Task: estimate the LDA result for ScTaO4 (scandium tantalate) (P2_1, #4) (+4.5% shear strain between [100] and [010]) (remark: doubtful).
Answer: hole eff. mass (directional harmonic avg.) 3.351 m₀